When rhombohedral La4Hf3TiO14 (R-3m) is calculated with r2SCAN (remark: doubtful: it includes the strain energy of another functional's geometry), the formation enthalpy is -3.87 eV atom⁻¹. When monoclinic ScIn2Cu3O6 (C2/m) is calculated with PW91 (remark: doubtful: it includes the strain energy of another functional's geometry), the formation enthalpy is -1.52 eV atom⁻¹. When FeB4 (Pnnm) is calculated with r2SCAN+rVV10 (remark: doubtful: it includes the strain energy of another functional's geometry), the formation enthalpy is -0.10 eV atom⁻¹. When a 2D sheet of 3R-tungsten(IV) sulfide (1 ML) is calculated with PET-OMat-S+D3(BJ) (machine-learned potential), the formation enthalpy is -0.86 eV atom⁻¹. When monoclinic InGa2Al2AsP4 (Cm) is calculated with WC (remark: doubtful: it includes the strain energy of another functional's geometry), the formation enthalpy is -0.41 eV atom⁻¹. We ran MACE-MPA-0 (machine-learned potential) on tetragonal Pb2SnHfO6 (P4mm) and found that its formation enthalpy is -2.13 eV atom⁻¹. We ran LDA on Sn7Ge3Si2 (P3m1) (remark: doubtful: it includes the strain energy of another functional's geometry) and found that its formation enthalpy is 0.12 eV atom⁻¹. When rhombohedral diiron trisulfide (Fe2S3) (R-3c) is calculated with PBE, the formation enthalpy is -0.42 eV atom⁻¹. We ran PBE on monoclinic CdZnO2 (Cm) and found that its formation enthalpy is -1.20 eV atom⁻¹. When Mo3ReS5Te3 (Cm) is calculated with PBE+D3(BJ), the formation enthalpy is -0.58 eV atom⁻¹. When trigonal Cd2SSe (P3m1) is calculated with PBE, the formation enthalpy is -0.62 eV atom⁻¹. When a 2D sheet of rhombohedral MgGeBr6 (R3) (1 ML) is calculated with r2SCAN (remark: doubtful: it includes the strain energy of another functional's geometry), the formation enthalpy is -1.07 eV atom⁻¹.